DFT results

intermetallic PtCuAl (C2/m) was studied in r2SCAN meta-GGA, where its stiffness coefficient c$_{44}$ equals 69.3 GPa, its stiffness coefficient c$_{55}$ equals 44.2 GPa, its stiffness coefficient c$_{66}$ equals 86.6 GPa, its stiffness coefficient c$_{15}$ equals 38.7 GPa, its stiffness coefficient c$_{25}$ equals -14.1 GPa and its stiffness coefficient c$_{35}$ equals -28.7 GPa.